DFT results

We ran HSE06 on host-network oxygen near the interface of a-InGaZnO4 covered by a-SiO2 (model 2) (2.3 Å into the amorphous InGaZnO4 from interface 1, total charge +1, reaction: O-H → H on another O, sought towards the channel's middle) (remark: one path at one site in one model; not checked against measurements) and found that its energy barrier from the initial state to the transition state is 1.37 eV, its Ea,rev is 0.66 eV and its energy of reaction (final minus initial state) is 0.71 eV.